formula; case; functional; remark; core-level Ta 4f7/2 binding energy (from the Fermi level, calibrated to one measured line) [eV]
clean, distorted cubic TaN(100) surface; "surface Ta atom (bonded to 5 N, and to In of the adsorbate; 0.6 Å below the adsorbate-free surface's top heavy atom) beside reacted InMe3 (split into CH3In (on Ta) and 2 × CH3 (on Ta)), adsorbed at an areal density of 0.65/nm²"; PBEsol ΔSCF on r2SCAN+rVV10 geometries; "its lab check passed, but had no case like this; the thin slab distorts; the surface is metastable, as it has a lower form; the slab is probably too thin, so it may be 0.4 eV off; its calibration, in a metal, may not carry over; other products may be lower"; 23.61